Computed values

interstitial O near the HfSiO4/Si(001) interface, 0.5 Å deep on the Si side of interface 2, lower Si(001)/HfSiO4, 3 Si bonds at q = +2, 2 Si bonds at q = -2 by HISS (remark: one site in one model; a metastable level in HSE06; not converged with the cell's size; its depth differs with its charge; the same calculation in HSE06 missed its lab check) -> Fermi energy relative to the Si VBM at which charge states +2 and +1 are equally stable 0.30 eV
interstitial H near the Si3N4/Si(111) interface, 5.8 Å from interface 1 into the Si, q = +1: bonded to 2 Si, q = -1: bonded to 1 Si by DFT-r2SCAN (remark: one site in one model; a metastable level in HSE06; the same calculation in HSE06 missed its lab check) -> Fermi energy relative to the Si VBM at which charge states +1 and 0 are equally stable 0.59 eV, Fermi energy relative to the Si VBM at which charge states 0 and -1 are equally stable 0.62 eV
B substituting for Si, plus added H, near the SiO2/Si(001) interface in structural model 2, in the amorphous SiO2, 0.6 Å away from interface 1 by HISS (remark: one site in one model; one charge is only metastable; the same calculation in HSE06 missed its lab check) -> Fermi energy relative to the Si VBM at which charge states +2 and 0 are equally stable -0.67 eV, Fermi energy relative to the Si VBM at which charge states +1 and 0 are equally stable -1.42 eV